DFT results

Crystal, Space group, System, Functional, Result
Cu1 Nb1 Pt1 Rh1, I-4m2, -, r²SCAN, E_form -0.55 eV/atom
ordered SrSe0.5S0.5, R3m, -, r2SCAN+rVV10, 4p orbital population per Se atom (occupied states) 5.5; occupied Se 4p band centre relative to the VBM -0.97 eV; 3p orbital population per S atom (occupied states) 5.5; occupied S 3p band centre relative to the VBM -1.57 eV
Cu4 K1 P2 Rb1, I-4m2, -, HSE, calculated bandgap 1.45 eV
Ba3EuBr4F4, P4mm, 151Eu Mössbauer spectrum, r2SCAN+rVV10, Eu isomer shift relative to EuF3 -15.1 mm/s; Eu Mössbauer quadrupole coupling constant e²qQ 7.77 mm/s; electric field gradient V_zz at Eu 6.18 ×10²¹ V/m²; quadrupole asymmetry parameter for europium 0.00
ordered Mg0.75Zn0.25O, P-43m, -, r2SCAN shifted to the HSE06 gap, direct-transition absorption onset at α = 10 × 10⁴ cm⁻¹ 5.00 eV; coefficient of direct absorption for 589 nm light 0.00 per μm; ideal solar cell efficiency for a 0.5 μm thick absorber with direct absorption only 0.0 %
Rb2BiCu3F12, R-3m, -, HSE, calculated bandgap 0.00 eV
Ga1 In5 Mg6, Cmmm, -, r²SCAN, mean Bader basin volume V_Bader of Mg 7.9 Å³; mean Bader basin volume V_Bader of In 36.9 Å³; mean Bader basin volume V_Bader of Ga 32.2 Å³
Po1 S2, C2/m, -, r2SCAN+rVV10, m_e* along b 0.30 m_0; effective electron mass at 22° to the c direction 0.57 m_0; effective mass of electrons at an angle of 8° to [101] 1.6 m_0
NASICON-type PbTi4(PO4)6, -, -, r²SCAN, elastic modulus c11 120 GPa; elastic modulus c12 6.5 GPa; elastic modulus c13 59.7 GPa; elastic modulus c33 183 GPa; elastic modulus c44 66.9 GPa; elastic modulus c14 -10.4 GPa
O6 Sc1 V2, Cm, -, r2SCAN+U, bandgap pressure coefficient α_P -2.8 meV/GPa; calculated V(dE_g/dV) 0.09 eV; calculated hydrostatic deformation potential of the lowest direct gap (dE/d ln V) 0.17 eV; d ln M/d ln V 0.07; bulk modulus under hydrostatic loading 32.0 GPa
CsNI, C2/m, -, r2SCAN shifted to the HSE06 gap+SOC, refractive index at 589 nm nearly parallel to a* 1.59; refractive index n_b at 589 nm 1.62; principal refractive index at 589 nm (axis inclined 5° to c) 1.65
Ba2 Cs2 O6 Pu1, C2/m, -, r²SCAN, m_e* (DOS) 10 m_0; conduction band effective density of states N_c at room temperature 8.5e+20 cm^-3; spacing of the two lowest conduction bands in the spin channel of the CBM 0.00 eV; separation between the spin-up and spin-down conduction band minima 0.63 eV; effective mass (holes) 22 m_0; effective hole mass for density of states calculations 9.9 m_0
Al1 La3 Pd12, P4/mmm, -, r²SCAN, atomic volume 17.6 Å³ per atom
GdRh3, P63/mmc, -, r²SCAN, mean Bader basin volume V_Bader of Gd 16.5 Å³; mean Bader basin volume V_Bader of Rh 17.5 Å³
C9H9NO3, P-1, -, r2SCAN+rVV10, 2p orbital population per C atom (occupied states) 2.8; occupied C 2p band centre relative to the VBM -4.98 eV; 1s orbital population per H atom (occupied states) 0.7; occupied H 1s band centre relative to the VBM -5.81 eV; 2p orbital population per O atom (occupied states) 4.3; occupied O 2p band centre relative to the VBM -3.92 eV
Cr1 Ir1 La1 O6, P-31c, -, r2SCAN+U, 5d orbital population per Ir atom (occupied states) 6.1; occupied Ir 5d band centre relative to the VBM -4.87 eV; 2p orbital population per O atom (occupied states) 4.8; occupied O 2p band centre relative to the VBM -3.52 eV
Pt1 Rh1 Te2, R3m, -, r2SCAN+rVV10, absorption cross section per unit volume of a small sphere in water from 400 to 700 nm 19 μm²/μm³; absorption cross section per unit volume of a small sphere in water from 700 to 1350 nm 5.3 μm²/μm³
In1 Se2 Ti1, R-3m, -, r²SCAN, "width of the hyperbolic region 0.20 eV; mean ε2 over 800–2500 nm (interband only, no Drude term) 22"
Fe1 Ni2 Rh5, I4/mmm, -, r²SCAN, absorptive part of the interband relative permittivity at 3 eV 15; absorptive part of the interband relative permittivity at 5 eV 5.1
O12 Po1 Y6, R-3, -, r²SCAN, "calculated smallest direct band-gap energy E_g,dir 1.98 eV; calculated band gap including spin-orbit coupling 1.88 eV"
ordered Hf1.5Zr1.5Co2, Amm2, -, r²SCAN, E_form -0.14 eV/atom
C16H16I2O14Zn2, C2, -, r2SCAN+rVV10, B_0 20 GPa
CaCuGe2, Cmcm, -, r²SCAN, 3d orbital population per Cu atom (occupied states) 9.7; band center ε_3d − E_F of occupied Cu states -3.65 eV; 4s orbital population per Ge atom (occupied states) 1.5; band center ε_4s − E_F of occupied Ge states -8.75 eV; 4p orbital population per Ge atom (occupied states) 3.3; band center ε_4p − E_F of occupied Ge states -3.17 eV
Ba1 Cu2 P2 Se6, P-1, -, r2SCAN+rVV10, calculated hydrostatic deformation potential of the lowest direct gap (dE/d ln V) 1.69 eV; bulk modulus under hydrostatic loading 25.5 GPa
As3 Ca2 Pd1 Rh4, P-4m2, -, r²SCAN, Rh–As nearest-neighbor distance 2.33 Å; Rh–Pd nearest-neighbor distance 2.54 Å; Ca–Rh nearest-neighbor distance 3.11 Å
Ge1 N2 Ti4, Cmcm, -, r²SCAN, real relative permittivity (n² − k²) at 633 nm -2.1; Im(ε) at 633 nm 19
marcasite-type NaO2, -, -, r2SCAN shifted to the HSE06 gap, refractive index extrapolated to infinite wavelength 1.50; ε_∞ 2.24; real part of the complex refractive index at 589 nm 1.55; Δn(λ → ∞) 0.112; refractive-index anisotropy at 589 nm 0.123; direct-transition absorption onset at α = 1 × 10⁴ cm⁻¹ 2.71 eV
Bi2 Li2 Na2 Sr1, R-3m, -, HSE, "calculated smallest direct band-gap energy E_g,dir 0.87 eV; calculated band gap including spin-orbit coupling 0.27 eV; calculated spin-orbit-corrected direct band-gap energy 0.27 eV"
Cs5 I1 P2, I4/mcm, -, r2SCAN+rVV10, m_e* (DOS) 1.3 m_0; conduction band effective density of states N_c at room temperature 3.6e+19 cm^-3; energy of the next conduction band above the lowest one 0.25 eV; effective mass (holes) 0.81 m_0; effective hole mass for density of states calculations 2.6 m_0; effective density of states for holes at room temperature 1.1e+20 cm^-3
Pd2 Pt3 Rh1, P4/mmm, -, r²SCAN, magnetic moment per atom 0.43 μB/atom
K2CeUTe4, P2/m, -, HSE, calculated bandgap 1.09 eV
Cr2 Ni9 Ti1, P4/mmm, -, r²SCAN, chromium site moment 2.61 μB